First-principles data

With vdW-DF-cx, we obtain for the (001) surface plane of NiCu (C2/m, no. 12) (8.5 Å film) a work function φ of 4.65 eV. Calculations on neutral calcium on the chromium site (Ca_Cr) in CaCr2B6 (Immm, no. 71) (27-atom cell) with DFT-HSE06 yield an average DOS within approximately ±0.4 eV of the Fermi level of 0.269 states/eV per atom. Calculations on a sheet of TaSn3S4Se4 (Pm, no. 6) (1 layer) with DFT (LDA) (remark: doubtful) yield an average DOS within approximately ±0.2 eV of the Fermi level of 0.237 states/eV per atom. With DFT-PBEsol, we obtain for Ge substituting for P in Sr2CuP2O8 (C2/m) (1 in 4) (remark: not the ground state) a length of lattice vector a of 11.58 Å, a cell parameter along the b axis of 5.058 Å, a c lattice constant of 6.706 Å, an average distance from the dopant site to its 4 nearest neighbors of 1.761 Å and a relative variation of the volume per atom of 2.102 %. With MS0, we obtain for Sc3RhNi2Ge3 (Amm2, no. 38) a computed band gap of 0.00 eV. With mBEEF, we obtain for a sheet of WMo2SnS8 (Pm) (2 layers) an ionisation energy of 6.12 eV. Calculations on La2PdPtGa4Al8 (I4/mmm, no. 139) with PET-MAD-S 1.6 (machine-learned potential) yield a formation enthalpy of -0.71 eV atom⁻¹. With PET-OMat-S (machine-learned potential), we obtain for a gallium atom occupying a mercury lattice site (Ga_Hg) (next to 2 Se and 2 Te) in Cd2Hg2Se3Te (P1, no. 1) (1 in 8) a substitution energy of -0.66 eV. Calculations on Cr substituting for In in InN (F-43m) (1 in 16) with MACE-MPA-0 (machine-learned potential) yield a substitution energy of 0.17 eV. Calculations on VCr4Mo2 (C2/m, no. 12) with vdW-DF2 yield a computed band gap of 0.00 eV. Calculations on a rhenium atom occupying a ruthenium lattice site (Re_Ru) in B20 ruthenium monosilicide (1 in 16) with r2SCAN+D3(BJ) yield a substitution energy of 0.94 eV. With MACE-MPA-0 (machine-learned potential), we obtain for Mg4AuO5 (I4/m) a volume per atom of 10.6 Å³/atom. With r2SCAN+rVV10, we obtain for Pd4GeSe8 (I-4m2, no. 119) an average DOS within approximately ±0.4 eV of the Fermi level of 0.528 states/eV per atom. With DFT-r2SCAN, we obtain for a neutral missing zinc atom (V_Zn) (site 1 of 2) in BeHg3Zn2Te6 (Cm, no. 8) (36-atom cell) a mean radial shift ⟨Δr⟩ of the defect's first neighbours (negative if inward) of -0.072 Å and a max. displacement of host atoms of 0.214 Å. Calculations on ordered PdGa0.25Al0.75 (R3, no. 146) with r2SCAN-L yield an average DOS within approximately ±0.4 eV of the Fermi level of 0.277 states/eV per atom. With r2SCAN+D3(BJ)-ATM, we obtain for Si2C (disilicon carbide) (I41/amd, no. 141) an average DOS within approximately ±0.4 eV of the Fermi level of 0.143 states/eV per atom.